First-principles data

Q: What does r2SCAN+rVV10 give for the reaction O-H* + MoCl5 → O-MoCl4* + HCl at a full inhibitor layer of trimethoxy(propyl)silane (bound by Si(nPr)(OMe)3 + H* → SiC5H13O2* + CH4O; 2.5 per nm²) on amorphous HfO2 with 6.7×10¹⁴ OH/cm² (1.19 nm² of surface per supercell) (remark: not checked against measurements; from a constrained structure, not a true saddle; one patch of a glass that a learned potential made; the true top may be higher)?
A: The transition-state energy (relative to the separated reactants) is 0.90 eV, the activation barrier (from the adsorbed state) is 1.55 eV and the shift of the transition-state energy by the inhibitor (inhibited less uninhibited surface, each at its best site) is 2.84 eV.